Within PBE0, a substitutional tellurium impurity at the antimony site (Te_Sb) in trigonal CsSnSb in P3m1 (substituted fraction x = 1/9) is found to have a maximum site-projected spin moment of 0.112 μ_B.
Within HISS, a (110) slab of orthorhombic Rb2PdF3Br in Amm2 (9.0 Å slab) (remark: doubtful: the cells may differ in a second way, such as a distortion that only some of them made, so their differences needn't come from the stated change) is found to have an EA of 2.39 eV.
Ta substituting for Re in Nb2WReSe8 in Pmm2 (1 in 4) was studied in DFT-r2SCAN, where its electronic DOS in a window of about ±0.4 eV centered on the Fermi energy equals 0.305 states/eV per atom, its spin polarization near EF equals -27.92 % and its maximum site-projected spin moment equals 0.497 μ_B.
Within optB86b-vdW, Ba substituting for Y in delafossite YCuO2 in R-3m (1 in 7) is found to have a total spin moment per cell of 0.953 μ_B and a maximum site-projected spin moment of 0.093 μ_B.
Within DFT-HSE06, a (101) slab of tetragonal CsAlTe2 in I4/mcm (13.9 Å slab) is found to have an ionization energy of 5.02 eV.
Within DFT-HSE06, a substitutional palladium impurity at the nickel site (Pd_Ni) (next to 2 Co, 3 Ni and 6 Si) in orthorhombic Co3Ni3Si4 in Pmm2 (substituted fraction x = 1/12) (remark: doubtful: it includes the strain energy of another functional's geometry) is found to have an energy of substitution of -0.11 eV.
Within SevenNet-l3i5 (machine-learned potential), a neutral lanthanum-site vacancy (V_La) in cubic LaPt4Zn in F-43m (24-atom cell, chemical potentials of the pure elements) is found to have an E_f of 2.90 eV.
A neutral Ti-on-Pd antisite in Ti2PdAl8 in P4/mmm (44-atom cell) was studied in DFT-r2SCAN, where its electronic DOS in a window of about ±0.4 eV centered on the Fermi energy equals 0.471 states/eV per atom.
A neutral S vacancy (next to 1 Ge and 2 Sb) in Ge2SbS3 in P-1 (36-atom cell) was studied in r2SCAN+rVV10, where its average nearest-neighbor outward relaxation at the defect site equals -0.071 Å and its maximum host-atom displacement equals 0.199 Å.
Within DFT-HSE06, orthorhombic ordered Ti4Al2.5Ga0.5 in Immm is found to have a calculated band gap Eg of 0.00 eV.
Within DFT-r2SCAN, a (110) slab of tetragonal MnFeGa in I4mm (9.2 Å slab) (remark: doubtful) is found to have a workfunction of 4.14 eV.
trigonal CoAuAgSn2 in P3m1 was studied in DFT-r2SCAN, where its electronic DOS in a window of about ±0.4 eV centered on the Fermi energy equals 0.390 states/eV per atom, its spin polarization near EF equals -23.22 % and its maximum site-projected spin moment equals 0.597 μ_B.
Within PET-MAD-S 1.6+D3(BJ) (machine-learned potential), a nanosheet of monoclinic In3Ga3S2Te4 in Cm (1 monolayer) is found to have a cleavage energy Ecl of 0.26 J/m^2.
orthorhombic La3Cu2Sn2 in Immm was studied in DFT-PBEsol, where its V/N equals 26.4 A^3/atom.
Within r2SCAN+rVV10, VNi in Pnma is found to have an electronic DOS in a window of about ±0.4 eV centered on the Fermi energy of 0.954 states/eV per atom.
Within DFT-r2SCAN, a neutral indium-on-aluminum antisite defect (In_Al) (site 3 of 3) in trigonal In3Al3PSb5 in P3m1 (36-atom simulation cell) is found to have an average nearest-neighbor outward relaxation at the defect site of 0.123 Å and a maximum host-atom displacement of 0.124 Å.
monoclinic LiAuS2 in C2/m was studied in DFT-PBEsol, where its bulk modulus B0 equals 46 GPa.
Within DFT-HSE06, a (101) slab of tetragonal Ta4RhCo in P4/mcc (3.9 Å slab) (remark: doubtful: it includes the strain energy of another functional's geometry) is found to have an E_surf of 2.81 J/m^2.
A substitutional tellurium impurity at the antimony site (Te_Sb) (5-fold site) in a sheet of AuSb2S2 (substituted fraction x = 1/8) was studied in DFT-PBEsol (remark: doubtful), where its workfunction equals 4.54 eV.
A neutral lanthanum-on-indium antisite defect (La_In) in tetragonal La2InSi2 in P4/mbm (30-atom simulation cell) was studied in DFT-HSE06, where its electronic DOS in a window of about ±0.4 eV centered on the Fermi energy equals 0.391 states/eV per atom.
A neutral tellurium-site vacancy (V_Te) (site 4 of 5) in monoclinic ordered Cd0.8Hg0.2Te in Cm (30-atom cell, chemical potentials of the pure elements) was studied in DFT-HSE06 (remark: doubtful: it includes the strain energy of another functional's geometry), where its E_f equals 2.13 eV.
Within DFT-r2SCAN, orthorhombic ordered Ta0.5Nb0.5MoCo5Al in Imm2 is found to have an electronic DOS in a window of about ±0.4 eV centered on the Fermi energy of 0.811 states/eV per atom and a mixing energy relative to TaMoCo5Al and NbMoCo5Al in the Amm2 structure of 0.112 meV per atom.
Within DFT-r2SCAN, orthorhombic PtAg2Hg2Cu3 in Pmmm (remark: doubtful: the cell and its end members may not have kept one structure) is found to have a mixing energy relative to PtHg4Cu3 and PtAg4Cu3 in the Pmmm structure of -27.69 meV per atom.
Within DFT-r2SCAN, Mo7W2Ir3Pt3Al9 in P1 is found to have a V/N of 15.1 A^3/atom.